Computed values

interstitial-type O defect near the boundary of non-crystalline ZrO2 on non-crystalline Al2O3, 1.2 Å into the amorphous Al2O3 from interface 2, bonded to 1 Al + 1 O + 1 Zr at charge 0, bonded to 2 Al + 1 Zr at charge -2, Fermi level at the VBM of amorphous ZrO2, against O2 molecules | DFT-HSE06 (remark: one site in one model; not checked against measurements) | formation energy for a defect charge of 0 0.60 eV | formation energy for a defect charge of -1 3.20 eV
gas-phase ion-pair formation e⁻ + Ti(NMe2) → Ti⁻ + NMe2⁺ (rearranged) + e⁻ | B2GP-PLYP-D3(BJ)//ωB97X-D3(BJ) (remark: not checked against measurements; a ground state's spin is unsure) | reaction threshold energy from thermochemistry at 0 K 8.59 eV
amorphous gallium-zinc oxide (5:1 Ga:Zn), Ga atom (bonded to 4 O at 1.85 to 1.91 Å), pristine structure from quench run 6 | HSE06 on r2SCAN geometries (remark: such values missed their lab check; a learned potential made the glass) | quadrupole interaction constant C_Q of the ⁷¹Ga nucleus -18.4 MHz
dissociation of adsorbed CH3C(CH2)OH into adsorbed CH3C(CH2)O and H on Pt(111) | rev-vdW-DF2 | O-H bond length in the transition state (breaking bond) 1.48 Å | rigid-slab imaginary frequency at the first-order saddle point, given as a positive number 706 cm^-1 | net QTAIM charge on the adsorbate in the transition state 0.00 e | zero-point energy correction to the forward activation energy -0.17 eV